Calculated properties

r²SCAN+rVV10//rev-vdW-DF2 gives the reaction Al(CH3)* → Al* + CH3* on Al/Co-terminated CoAl(110) precovered with 7.7 Al(CH3) per nm² (0.91 nm² cell) (remark: the same calculation in rev-vdW-DF2 missed its lab check on clean surfaces' barriers; the energy of spin polarization is rev-vdW-DF2's; no saddle, and the path may rise further; the slab's lower magnetic state isn't used) an energy barrier of the proposed pathway from the adsorbed reactant of 2.77 eV and a peak energy of the proposed pathway relative to the adsorbed products at infinite separation of 0.56 eV. rev-vdW-DF2 predicts that dissociation of adsorbed AlHI2 into AlI2* and H* on Al-terminated NiAl(100) (remark: this method missed its lab check) has an intrinsic activation energy of the surface step, from the adsorbed reactant of 0.34 eV and an energy of the activated complex relative to the reactant in the gas phase of -2.59 eV. r²SCAN+rVV10 with PBEsol's Born charges and ε∞ predicts that (Lu + F)-doped rutile TiO2 (16-f.u. cell, 1 Ti replaced with Lu, 1 O replaced with F) (most stable configuration found, fully relaxed cell, monoclinic Cm, parent rutile axes with a ≤ b, monodomain, constant strain, T = 0 K) (remark: this method missed its lab check; the rutile cell can't hold a distortion that may lower it; a very soft mode makes the permittivity uncertain along one axis; functionals disagree over twofold along one direction; the cell is polar, so this may be a frozen ferroelectric's response; undoped rutile TiO2 comes out much too soft) has an isotropic average of the static dielectric tensor of 560, a static dielectric constant along a of 342, a static relative permittivity along the b axis of 342 and a zero-frequency relative permittivity for E ∥ c of 1010. RPBE at r²SCAN's lattice gives P_Si-B_Si in 4H-silicon carbide (4H polytype, charge 0, Cs symmetry, local vibrational mode: the highest of 3 found about its light atoms, mostly of atoms other than the defect's P and B, in a phonon gap) (remark: its lab check passed, but had no case like this; the defect has a further local mode, which wasn't calculated) a harmonic vibrational wavenumber of 717 cm-1. harmonic transition-state theory on RPBE//rev-vdW-DF2 predicts that Al(C2H5)2Cl* splitting into Al(C2H5)Cl* and C2H5* on the (110) facet of D0₂₃-ZrAl3, Al-terminated (remark: no saddle was found on the path) has a log₁₀ of the forward rate constant k_f (s⁻¹) at 200 °C of 12.6, a log₁₀ of the forward rate constant k_f (s⁻¹) at 300 °C of 12.8, a log₁₀ of the forward rate constant k_f (s⁻¹) at 400 °C of 12.9, a lg(k_rev/s⁻¹) at 300 °C, site-normalised, unit coverages of 9.1 and a log10 γ at 300 °C, γ = reaction probability per gas-surface collision of -1.2. r²SCAN + T-matrix and Boltzmann transport predicts that nitrogen vacancies in wurtzite indium nitride [P63mc, No. 186] (defect charge +1, concentration 1e20 cm⁻³, carrier-phonon scattering not included) (remark: this method missed its lab check on dopants that give free carriers; the defect's scattering is probably a little low; a lower structure may have been missed; this charge state may not be the stable one) has a mean defect-induced phonon scattering rate at 0.5 THz of 0.049 ns⁻¹, a mean defect-induced phonon scattering rate at 1 THz of 1.4 ns⁻¹, a mean defect-induced phonon scattering rate at 1.5 THz of 100 ns⁻¹, a mean defect-induced phonon scattering rate at 2 THz of 79 ns⁻¹, a mean defect-induced phonon scattering rate at 3 THz of 56 ns⁻¹ and a mean defect-induced phonon scattering rate at 4 THz of 62 ns⁻¹. PBEsol on HSE06 geometries gives V_O-Al_Ge in tetragonal germanium dioxide (net charge 0, spin state S = 1/2, defect symmetry ~C2v) (remark: this charge is never the stable one) a net unpaired spin on all aluminum atoms combined of 0.03 electrons, a net unpaired spin on all germanium atoms combined of 0.49 electrons and a net unpaired spin on all oxygen atoms combined of 0.48 electrons. LAK on r²SCAN geometries predicts that a Zn atom (bonded to 3 O; to 4 O without the defect; 1.80 Å from the defect) at an O vacancy (charge 0; the missing O was bonded to 4 Zn; nearest metals Zn at 1.6 Å, Zn at 1.8 Å, Zn at 1.9 Å, Zn at 2.6 Å and Ga at 3.5 Å) in amorphous In-Ga-Zn oxide (In:Ga:Zn = 1:3:6) (remark: such values missed their lab check; a learned potential made the glass) has a ⁶⁷Zn NMR quadrupolar coupling parameter C_Q of 17.5 MHz. HSE gives indium substituting for hafnium near the interface of amorphous HfO2 on amorphous InGaZn4O7 (distance to interface 2 = 0.6 Å, in a-HfO2, O coordination number 7) (remark: one site in one model) a net spin polarization N↑ − N↓ in charge state -1 of 0.00 Bohr magnetons, a nearest-neighbour distance of the In atom (In–O), q = -1 of 2.069 angstrom and an IAO charge on the indium atom (q = -1) of 1.11 e. r²SCAN+rVV10 with spin–orbit coupling predicts that Ti on Mo's site in free-standing monolayer MoS2 (2H) under 2% biaxial compression (remark: such values missed their lab check) has a trap level E_t − E_v (-2/-1) of 1.59 eV, a trap depth E_c − E_t (-2/-1) of 0.34 eV and a (-1/-2) transition level referenced to vacuum of -4.44 eV. LAK on r²SCAN geometries gives an O atom (bonded to 2 Ga and 1 Zn; 2.81 Å from the defect) at an O vacancy holding one H (charge -1; as H on metal; the missing O was bonded to 2 Ga and 1 Zn; nearest metals Ga at 1.7 Å, Ga at 2.0 Å, Zn at 2.2 Å, Ga at 3.6 Å and Ga at 3.6 Å) in amorphous Ga-Zn oxide (Ga:Zn = 1:1) (remark: such values missed their lab check; a learned potential made the glass; metals trap two of the electrons) a C_Q(¹⁷O) of 4.38 MHz. harmonic transition-state theory on rev-vdW-DF2 gives Rh(CH2CHCH2)(CO)2* → Rh(CH2CHCH2)(CO)* + CO* on CH3CH(CH2)CH3-precovered (2.0 nm⁻²) Al/Rh-terminated RhAl(110) (1.01 nm² surface supercell) (remark: this method missed its lab check on clean surfaces' barriers; the layer rearranges into a higher form than its reference, and a lower one may exist; may be too fast, as any rise to the separated fragments isn't counted) a log₁₀ of the forward rate constant k_f (s⁻¹) at 200 °C of 10.0, a log₁₀ of the forward rate constant k_f (s⁻¹) at 300 °C of 10.7, a log₁₀ of the forward rate constant k_f (s⁻¹) at 400 °C of 11.1 and a log10(reaction probability per collision from the gas) at 300 °C, site blocking by the layer ignored of 0.0. r²SCAN predicts that the 12 O atoms (those within 4 Å of the defect) at an O vacancy (charge +2; the missing O was bonded to 1 In and 3 Ga; nearest metals Ga at 2.2 Å, Ga at 2.3 Å, Ga at 2.3 Å, In at 2.7 Å and Ga at 3.0 Å) in a-InGaO (In:Ga = 1:1) (remark: not checked against measurements; a learned potential made the glass; without the cell's charged background, about 0.2 eV higher per unit of positive charge) has an initial-state contribution to the mean oxygen 1s binding-energy shift from the same atoms in the absence of the defect of 0.46 eV. harmonic transition-state theory on rev-vdW-DF2 predicts that the elementary step SiH3Cl* → SiH2Cl* + H* on the Si termination of Mo3Si(110) at 5.9 nm⁻² I precoverage (1.35 nm² surface supercell) (remark: this method missed its lab check on clean surfaces' barriers; the layer rearranges into a higher form than its reference, and a lower one may exist; getting through the layer probably has a higher barrier) has a log₁₀ of the forward rate constant k_f (s⁻¹) at 200 °C of 4.2, a log₁₀ of the forward rate constant k_f (s⁻¹) at 300 °C of 5.4, a log₁₀ of the forward rate constant k_f (s⁻¹) at 400 °C of 6.2, a lg(k_rev/s⁻¹) at 300 °C, site-normalised, unit coverages of 12.4 and a log10(reaction probability per collision from the gas) at 300 °C, site blocking by the layer ignored of -7.8. RPBE//r²SCAN+rVV10 predicts that the reaction In(dmae)* + 2 F* → In vacancy + InF2(dmae)(g) (dmae = 2-dimethylaminoethoxide) at a top In atom (originally bonded to 3 O and 3 F) on fluorinated bixbyite In2O3(111), with 3.4 F per nm² (1.78 nm² cell) (remark: not checked against measurements) has a desorption energy of the volatile etch product of 2.94 eV. r²SCAN-D4//rev-vdW-DF2 predicts that the sublimation Ga2(CH2SiMe3)4(OSiMe3)2(s) → Ga2(CH2SiMe3)4(OSiMe3)2(g) (CH2SiMe3 has SMILES C[Si](C)(C)[CH2-]) (hypothetical molecular crystal built by substitution into the In analogue's structure, P-1, 2 f.u. per primitive cell) (remark: the same calculation in rev-vdW-DF2 missed its lab check on differences between like compounds) has a vibrationless sublimation energy Δ_subE at 0 K of 139.2 kJ mol⁻¹, a subl. enthalpy (298 K, ΔE_static − 2RT approximation) of 134.2 kJ mol⁻¹ and a static sublimation energy (D4 dispersion term only) of 108.2 kJ mol⁻¹. ωB97M-V//r²SCAN+rVV10 gives the reaction Ga(THF)* + THF(g) → Ga(THF)2* at a top Ga atom (originally bonded to 3 F and 2 O) on surface-fluorinated β-Ga2O3(010), 11.6 F nm⁻² (surface unit cell of 1.37 nm²) (remark: not checked against measurements; a state may be metastable; the surface is metastable, as it has a lower form) a ΔE_uptake of the ligand of -0.11 eV. optB88-vdW//rev-vdW-DF2 gives HfCp2(NH) adsorbed on Hf/N-terminated HfN(100) (remark: the same calculation in rev-vdW-DF2 missed its lab check; an adsorbate's ring lies on the surface, and has nearly left its metal) a ΔE_f [Hf(s), CH4(g), NH3(g), H2(g) reference] of 6.86 eV. r²SCAN predicts that an O atom (bonded to 2 In and 2 Ga; 3.48 Å from the defect) at interstitial H (charge -1; as a hydroxyl; nearest metals Ga at 2.5 Å, Ga at 2.5 Å, Ga at 2.8 Å, In at 2.8 Å and In at 3.0 Å) in amorphous InGaZnO_x (In/Ga/Zn molar ratio 1/2/1) (remark: such values missed their lab check; a learned potential made the glass; it may ionize in a larger cell; metals trap two of the electrons, and in HSE06 such forms are almost never as stable as charge +1; includes a lasting rearrangement of the glass) has a C_Q(¹⁷O) of 1.09 MHz and a η (EFG) of 0.44. PBEsol on HSE06 geometries gives a Mg_Hf center in ferroelectric orthorhombic hafnium oxide (spin-1/2 center with charge -1 and roughly C1 symmetry) (remark: this charge is never the stable one; the electron may be partly the host's own) a net unpaired spin on all hafnium atoms combined of -0.03 electrons, a net unpaired spin on all magnesium atoms combined of 0.00 electrons and a net unpaired spin on all oxygen atoms combined of 1.03 electrons. DD-r²SCAN gives a P_O center in B4 zinc oxide (spin magnetic moments of 1 and 0 μB in charge states 0 and -1, respectively) (remark: from an extrapolated curve; such barriers missed their lab check, and real ones can be far lower) a classical h⁺ capture barrier (CCD curve crossing, q_initial = -1) of 1.05 eV. harmonic transition-state theory on optB88-vdW//rev-vdW-DF2 predicts that Cu(acac)2* → Cu(acac)* + acac* on CH3CH(CH2)CH3-modified Al-terminated θ-CuAl2(001) (CH3CH(CH2)CH3 coverage 2.7 nm⁻²) (1.83 nm² cell, acac: acetylacetonate) (remark: the same calculation in rev-vdW-DF2 missed its lab check on clean surfaces' barriers; the surface itself rearranges; the layer rearranges into a higher form than its reference, and a lower one may exist; the search may have missed a lower arrangement of the layer; may be too fast, as any rise to the separated fragments isn't counted) has a log10(reaction probability per collision from the gas) at 300 °C, site blocking by the layer ignored of 0.0. RPBE gives carbon diffusing interstitially in hexagonal cobalt [P63/mmc, No. 194] (ferromagnetic, highest transition state on the 3D diffusion path, C with 4 Co neighbors) (remark: rough, from a coarse k-mesh) a relaxation volume ΔV_rel of 8.8 Å³. rev-vdW-DF2 gives bilayer GaS (parallel, AbbA BccB → AbbA CaaC sliding) (1 GPa pressure applied perpendicular to the layers, first letter is the lowest site, anion sites in capitals) (remark: not checked against measurements) a fixed lattice constant (a = a_monolayer) of 3.600 angstrom, a change in electrostatic potential difference across the slab (vacuum above minus vacuum below) of 46.3 mV, a switchable out-of-plane polarization P_2D (half the absolute change in dipole per area) of 0.205 pC/m, a maximum interlayer shear stress of 456 MPa, a C11 component of the monolayer's 2D stiffness tensor of 85.2 N/m and a C12 component of the monolayer's 2D stiffness tensor of 19.5 N/m. DD-r²SCAN gives V_Ga-Hf_In in monoclinic IGZO [P2/m, No. 10] (with an ordered cation distribution, In sublattice site surrounded by 6 O at 2.19 Å on average, net spin moment 3 μB when the charge is +3 and 2 μB when it is +2) (remark: the same atoms are lower as another defect; the spin is unsure; an unsure charge correction; such values missed their lab check) an emission linewidth at 0 K for electron capture by the +3 charge state of 0.49 eV. CCSD(T)//ωB97X-D3(BJ) predicts that the gas-phase dissociative electron attachment e⁻ + RuCpEt → RuEt + Cp⁻ (remark: not checked against measurements; some of this molecule's thresholds have a large triples correction; a species has a lower, rearranged form) has a thermochemical onset at 0 K of 2.79 eV. r²SCAN+rVV10 gives the band of the Si-As stretch of AsH2 bonded to Si (mixed with the motion of the slab's own bonds; one mode per cell) at the reacting site after the step AsH3(g) → AsH2* + H* (at the two atoms of one dimer (bare Si and bare Sn)) on clean 2×1-reconstructed Si(001) surface (2.4 nm² supercell) (remark: the product may have lower forms; less sure, as it couples to atoms that were held) a fraction of the band's vibrational character from the assigned motion of 58 %. rev-vdW-DF2 predicts that WCl on the Si-terminated tetragonal WSi2(112) surface at an initial I coverage of 4.8 atoms/nm² (1.24 nm² surface supercell) has a nearest-neighbour W_ads–Si_surf distance of 2.51 angstrom, a shortest tungsten-tungsten bond from adsorbate to surface of 3.18 angstrom and a W-Cl bond length of the adsorbed species of 2.32 angstrom. ωB97M-V//ωB97X-D3(BJ) gives the gas-phase protolysis SnCl4 + (CH3)3CNH2 → Sn((CH3)3CNH)Cl3 + HCl a ΔH_r(T = 298 K) of 53.8 kJ mol⁻¹, a free enthalpy of reaction Δ_rG at 100 °C and 1 bar of 59.6 kJ mol⁻¹, a free enthalpy of reaction Δ_rG at 200 °C and 1 bar of 61.7 kJ mol⁻¹, a free enthalpy of reaction Δ_rG at 300 °C and 1 bar of 63.8 kJ mol⁻¹ and a free enthalpy of reaction Δ_rG at 400 °C and 1 bar of 65.8 kJ mol⁻¹. r²SCAN on r²SCAN+rVV10 geometries gives a C atom (in C2H6In; bonded to 3 H and In; one of 2 alike) of the adsorbed product of the step InMe3 → InMe2* + Me* on half-monolayer (2×1) phase of O in triply coordinated sites on Mo(110) (coverage 0.89 × 10¹⁴ cm⁻²) (remark: the product may have lower forms) a ground-state Bader charge of C of -0.40 e, a Bader charge on C in the core-hole state, including the charge of the hole of -1.23 e and a change in adsorbate Bader electron population from the ground state to the core-hole state (overestimates electron transfer) of 0.35. r²SCAN-D4//ωB97X-D3(BJ) gives the reactant complex of the gas-phase abstraction Cu(dmap)2 + OH → Cu(CH3N(CH3)CH2C(CH3)O)(dmap) + H2O (singlet; dmap: 1-dimethylamino-2-propoxide) (remark: not checked against measurements) a relative enthalpy ΔH at 298 K (isolated reactants taken as zero) of -149.4 kJ mol⁻¹. LAK on r²SCAN geometries gives an O atom (bonded to 2 In and 2 Ga at 1.94 to 2.31 Å) in amorphous InGaZnO_x (In/Ga/Zn molar ratio 1/4/1) (defect-free quenched configuration #7) (remark: such values missed their lab check; a learned potential made the glass) a C_Q(¹⁷O) of 1.33 MHz.